DFT results

Within DFT-HSE06, orthorhombic Ga1 H4 Li1 (Cmcm) is found to have a theoretical minimum direct band gap of 6.29 eV.

hexagonal Ga3 Zr1 (P63/mmc) was studied in DFT-r2SCAN, where its magnetic moment equals 0.00 μ_B/atom.

Sb2PoO2 (C2/m) was studied in r²SCAN+rVV10, where its magnetic moment equals 0.00 μ_B/atom.

monoclinic Co1 F6 Mn2 (C2/c) was studied in r²SCAN+U, where its volume equals 11.8 Å³/atom.